When monoclinic ordered W$_{0.75}$Mo$_{0.25}$Si$_{2}$ [C2/m] (biaxial ε$_{∥}$ = +3%, (010) plane) is calculated with GGA-PBEsol, the unit-cell parameter a is 9.307 Å, the unit-cell parameter b is 8.965 Å, the c lattice constant is 4.653 Å, the density is 8.602 g/cm^3, the mean nearest-neighbor separation is 2.602 Å and the smallest first-neighbour distance of silicon is 2.600 Å.
We ran r²SCAN on trigonal SnGeSi [P3m1] and found that its unit-cell parameter a is 4.176 Å, its c lattice constant is 20.44 Å, its density is 4.721 g/cm^3 and its mean nearest-neighbor separation is 2.484 Å.
When Al2SeS [P-6m2] (-1.5% biaxial strain in the (0001) plane) is calculated with PBE+D3(BJ), the unit-cell parameter a is 3.583 Å, the c lattice constant is 16.14 Å, the density is 3.053 g/cm^3, the mean nearest-neighbor separation is 2.367 Å, the smallest first-neighbour distance of aluminum is 2.321 Å and the longest center-to-vertex distance in the Al coordination polyhedron is 2.573 Å.
We ran GGA-PBE on rhombohedral Ga$_{6}$AlSb$_{7}$ [R3m] (ε_[0001] = +1.6%, uniaxial) and found that its unit-cell parameter a is 4.386 Å, its c lattice constant is 76.51 Å, its density is 5.071 g/cm^3, its mean nearest-neighbor separation is 2.696 Å, its smallest first-neighbour distance of antimony is 2.695 Å and its longest center-to-vertex distance in the Sb coordination polyhedron is 2.726 Å.
We ran r2SCAN+D3(BJ) on AlB6N7 [Fmm2] and found that its unit-cell parameter a is 6.465 Å, its unit-cell parameter b is 18.25 Å, its c lattice constant is 4.447 Å, its density is 2.404 g/cm^3 and its mean nearest-neighbor separation is 1.461 Å.
When PdAuSn8 [C222] is calculated with GGA-PBEsol, the unit-cell parameter a is 6.463 Å, the unit-cell parameter b is 11.51 Å, the c lattice constant is 6.499 Å, the density is 8.608 g/cm^3, the mean nearest-neighbor separation is 2.794 Å and the smallest first-neighbour distance of palladium is 2.782 Å.
When tetragonal AgIn$_{2}$ [I4/mmm] (at p = 1 GPa) is calculated with GGA-PBE, the unit-cell parameter a is 3.263 Å, the c lattice constant is 12.79 Å, the density is 8.229 g/cm^3, the mean nearest-neighbor separation is 3.039 Å, the smallest first-neighbour distance of indium is 3.039 Å and the longest center-to-vertex distance in the In coordination polyhedron is 3.359 Å.
When A15 V3Si [Pm-3n] (-1% biaxial strain in the (111) plane) is calculated with GGA-PBE, the unit-cell parameter a is 4.699 Å, the density is 5.792 g/cm^3, the mean nearest-neighbor separation is 2.419 Å, the smallest first-neighbour distance of vanadium is 2.350 Å, the longest center-to-vertex distance in the V coordination polyhedron is 2.928 Å and the out-of-plane strain ε$_{⊥}$ for the (111) orientation is 1.188 %. Measurements on unstrained V3Si (A15, Pm-3n) find a = 4.722 Å (with 0.25% Fe, Mn). Measurements on unstrained V3Si (A15, Pm-3n) find a density of 5.67 g/cm³ (fast-neutron irradiated, hydrostatic weighing).